DFT results

RbY3Zr2O9 [P21/m] | PBEsol | magnetic moment per atom 0.00 μB per atom
GdY7Si8O28 [P2, #3] | r2SCAN (remark: the magnetic order is undecided) | magnetic moment per atom 0.16 μB per atom
Ba4Hf3O8(O2)2 [C2/c] | r2SCAN+rVV10 | magnetic moment per atom 0.00 μB per atom
Mg8(TeO4)(SO4)7 [Cmm2, #35] | PBEsol | magnetic moment per atom 0.00 μB per atom
Hf5Si3N [P63/mcm, #193] | PBEsol | magnetic moment per atom 0.00 μB per atom
CsZr3Ta6N12 [P-31m, #162] | r2SCAN | magnetic moment per atom 0.00 μB per atom
Zr2Te2I [P-3m1, #164] | r2SCAN+D4 | magnetic moment per atom 0.00 μB per atom
Mn6Co13 [R-3, #148] | r2SCAN | magnetic moment per atom 2.32 μB per atom
CeTe3O8 [Ia-3, #206] | r2SCAN | magnetic moment per atom 0.00 μB per atom
LiAlTiO4 [P4122, #91] | r2SCAN | magnetic moment per atom 0.00 μB per atom
LaPd7 [P63/mmc] | r2SCAN | magnetic moment per atom 0.00 μB per atom
KF·4H2O [P21/c] | r2SCAN+rVV10 | magnetic moment per atom 0.00 μB per atom
cubic HfO2 [Fm-3m, #225] | HSE06 | magnetic moment per atom 0.00 μB per atom
HgCd3Ta4O14 [Pmna, #53] | HSE06 | magnetic moment per atom 0.00 μB per atom
HfTa9O25 [P-1, #2] | r2SCAN (remark: the magnetic order is undecided) | magnetic moment per atom 0.03 μB per atom
YCu6Au6 [Immm, #71] | r2SCAN | magnetic moment per atom 0.00 μB per atom